DFT results

Calculations on a surface Co atom (bonded to 7 Si, and to C of the adsorbate; 0.5 Å below the adsorbate-free surface's top heavy atom) beside intact adsorbed CH2 on bare CoSi2(111), ending in a Si-Co-Si trilayer (coverage 0.91 per nm²) with r2SCAN+rVV10 yield a minimum bond distance r$_{min}$(Co–Si) of 2.26 Å, a longest Co-Si bond distance of 2.39 Å and a Co–C(ads) bond length of 2.08 Å.

With optB88-vdW//rev-vdW-DF2, we obtain for CCCHCO/Ru(10$\bar{1}$1) (remark: the same calculation in rev-vdW-DF2 missed its lab check) a formation energy taking CH$_4$(g), H$_2$O(g) and H$_2$(g) as reference states of 4.29 eV.